First-principles data

crystal, space group, system, functional, remark, result
o-Hf0.5Zr0.5O2(100)/a-SiO2 heterostructure, -, Zr atom (bonded to 6 O at 2.02 to 2.32 Å; 2.2 Å from the defect's centre; 6.3 Å into the orthorhombic Hf0.5Zr0.5O2 from the interface) at an O vacancy (charge 0; 4.5 Å into the orthorhombic Hf0.5Zr0.5O2 from the interface) in a stack, HSE06 ΔSCF, atoms' shifts narrowly missed their lab check; one small model of the interface; the alloy is an ordered stand-in, core-level Zr 3d binding-energy shift (relative to the mean line inside the orthorhombic Hf0.5Zr0.5O2 without the defect) -0.94 eV
AlN, -, "Zr_Al-N_i complex, charge -2, atom: Zr with 6 N at 2.09 to 2.94 Å, part of the defect", PBEsol ΔSCF on r2SCAN geometries, "such values missed their lab check, which had only other elements", core-level Zr 3d binding-energy shift (relative to Zr on Al's site at charge +1) -2.33 eV
monoclinic ZrO2, P21/c, "N on O's site next to Sr on Zr's site, charge -1, on the O site with 3 Zr at 2.05 to 2.16 Å, atom: Zr with 6 O at 1.97 to 2.42 Å and 1 N at 2.13 Å, 2.1 Å from the defect", r2SCAN ΔSCF, "such values missed their lab check, which had only other elements", core-level Zr 3d binding-energy shift (relative to the perfect crystal) -0.62 eV; initial-state part of the Zr 3d shift (relative to the perfect crystal) -0.58 eV; final-state (screening) part of the Zr 3d shift (relative to the perfect crystal) -0.04 eV